First-principles data

6-cation-layer unsupported (101) slab of anatase TiO$_2$ (space group I41/amd), 2×1 cell, bare, doped with 2 Al for Ti and 1 O vacancy per 39 Å² cell, dopants in the second cation layer | one-shot HSE06 on r2SCAN+rVV10 orbitals and geometries (remark: the same calculation in r2SCAN+rVV10 missed its lab check) | E$_{seg}$ (referenced to the film center, negative if favorable): -0.059 eV per Al
a free-standing (0001) film of 7 cation layers cut from wurtzite (P63mc) GaN, 2×2 cell, with 3 × (OH⁻ added on the positive face and H⁺ added on the negative face), doped with 1 Al for Ga per 35 Å² cell, dopants in the outermost cation layer at the polarization's negative face | r2SCAN on r2SCAN+rVV10 geometries (remark: the same calculation in r2SCAN+rVV10 missed its lab check) | E$_{seg}$ (referenced to the film center, negative if favorable): -0.009 eV per Al